Computed values

Calculations on a surface Mg atom (bonded to 5 O, and to F of the adsorbate; level with the adsorbate-free surface's top heavy atom) beside intact adsorbed XeF2 on clean MgO(100) (θ = 0.71 nm⁻²) with HSE06 ΔSCF on r2SCAN+rVV10 geometries (remark: its lab check passed, but had no case like this; its calibration, in a metal, may not carry over; at best metastable, as a reacted form is lower) yield a core-level Mg 2p3/2 binding energy (from the vacuum level of the adsorbate-free surface, calibrated to one measured line) of 53.75 eV.